Simulation summary

According to B3LYP-D4/C-PCM, the intermediate in the aqueous cleavage of the Si-H bond of SiH(GeH3)F-H (a cluster model of SiGe) by HF (3 further explicit waters, etchant at 1 mol/L, associative path; at this point: adduct) has a Si(central)–H(leaving) bond length of 1.485 Å. According to CCSD(T)//ωB97X-D3(BJ), gaseous BH2(iPr) (name: isopropylborane) has a vertical ionization potential of 10.89 eV and a first adiabatic ionization energy of 9.62 eV. At the TASK level, a dangling bond on a Ga atom back-bonded to two Sb and one O, near the interface between Al2O3 and GaSb(001) terminated by Ga (GaSb side, 0.0 Å from interface 1, i.e. the upper (001) face of GaSb with cation termination meeting Al2O3) (remark: one site in one model; shallow levels aren't counted) shows an energetically favoured charge state with E_F at the top of the GaSb valence band of 1 e and a lowest-energy charge state with the Fermi level at the GaSb CBM of -1 e. At the DFT-HSE06 level, Si at the P position in zinc-blende indium monophosphide in F-43m shows a nearest-neighbour Si–In distance, charge state 0 of 2.53 Å and an off-center displacement of Si (charge state 0) of 0.03 Å. At the RPBE on rescaled rev-vdW-DF2 geometries level, substitutional O at the Si site 2.1 Å below the Ru/Si-terminated CsCl-type RuSi(110) surface (relaxed O position: off-site) (remark: the same calculation in rev-vdW-DF2 missed its lab check on pure metals; metastable, as the impurity lies over 1 eV lower away from the site) shows an incorporation energy of O in place of Si (vs. gaseous H2O less H2 for O, crystalline Si for the removed atom) of 4.53 eV and a segregation energy E_seg with respect to the same type of site at a depth of 4.2 Å (negative if this site is favoured) of 0.67 eV. According to HSE06 on r²SCAN+rVV10 geometries, a 5-layer stack of BN in Ab Ca Ac Ca Ac stacking (stacking sequence read from the bottom up, capital letters denote anions) (remark: not checked against measurements) has a mean on-site electrostatic potential of layer 2 with respect to that of layer 1 (layers labeled from the bottom) of -89.0 mV, a mean on-site electrostatic potential of layer 3 with respect to that of layer 2 (layers labeled from the bottom) of -0.6 mV, a mean on-site electrostatic potential of layer 4 with respect to that of layer 3 (layers labeled from the bottom) of -0.7 mV and a mean on-site electrostatic potential of layer 5 with respect to that of layer 4 (layers labeled from the bottom) of -22.2 mV. According to LAK on r²SCAN geometries, an In atom (neighbours O at 2.14, 2.22, 2.23, 2.24, 2.26 and 2.29 Å; nearest metal Zn at 2.91 Å; 4.82 Å from the defect) at an O vacancy (charge +1; the missing O was bonded to 1 In and 2 Zn; nearest metals Zn at 1.7 Å, Zn at 1.9 Å, In at 2.4 Å, In at 3.4 Å and Zn at 3.6 Å) in amorphous oxide of In and Zn in the atomic ratio 1:1 (remark: not checked against measurements; a learned potential made the glass; it may ionize in a larger cell; the isotropic part lacks core polarization; this form is never the stable one in HSE06) has a ¹¹⁵In isotropic hyperfine coupling constant of 87.0 MHz, a ¹¹⁵In HFCC (smallest-magnitude principal component) of 87.0 MHz, an A_mid(¹¹⁵In) (hyperfine principal value of intermediate magnitude) of 87.0 MHz and a principal ¹¹⁵In hyperfine coupling constant of greatest magnitude of 89.0 MHz. According to DFT-r2SCAN, the H-As pair (H_i–As_Ge) in rutile germanium(IV) oxide in P4_2/mnm (charge 0, atom: O with 2 Ge at 1.82 to 1.84 Å and 1 As at 2.10 Å, 2.1 Å from the defect) has a QTAIM atomic charge of O in the ground state of -1.27 e and a Bader charge difference Δq of O (defective minus pristine crystal) of 0.02 e.